{"formula": "W4B3", "sg": "C2/m, No. 12", "xc": "r2SCAN+SOC", "atomic volume [A^3/atom]": 11.5}
{"formula": "Pt2Ni3", "sg": "I4/mmm", "xc": "PET-OMat-S (machine-learned potential)", "atomic volume [A^3/atom]": 12.8}
{"formula": "HfScNbB6", "sg": "P-6m2, No. 187", "xc": "DFT (PBEsol)", "atomic volume [A^3/atom]": 9.4}
{"formula": "Ga2AlAs3", "sg": "C2", "xc": "hybrid DFT (HSE06)", "atomic volume [A^3/atom]": 22.9}